r2SCAN gives orthorhombic Sc$_6$MgNi$_2$ (Immm) a density of 3.67 g/cm³, a decomposition energy ΔE$_d$ (compound minus competing phases) of 26 meV per atom, a cohesive energy (E$_{coh}$) of 4.12 eV per atom and an electronic DOS g(E$_F$) of 1.23 per eV per atom.